Computed values

| formula | system | functional | remark | result |
|---|---|---|---|---|
| the reaction MoCl4* + Si(CH3)3* → MoCl3* + SiCl(CH3)3* on Mo(110) | - | rev-vdW-DF2 | this method puts whole depositions too far uphill | energy change of the surface reaction, each species adsorbed on its own 1.86 eV |
| bare ruthenium(0001) | reaction [C4H10O3P]H* + Hf(NMe2)4 → [C4H10O3P]Hf(NMe2)3* + HNMe2 (Hf(NMe2)4 = tetrakis(dimethylamido)hafnium) at a full inhibitor layer of butylphosphonic acid (bound by BuPO3H2 → PC4H10O3* + ½ H2; 5.7 per nm²), less one molecule per cell,, surface cell area 1.57 nm² | r2SCAN+rVV10 | not checked against measurements; a chelated product may be lower; a product has no bond to the surface, and might desorb; the reference layer relaxed to a lower form; the separated products may be too high | reaction energy from the separated reactants to the separated products 0.14 eV |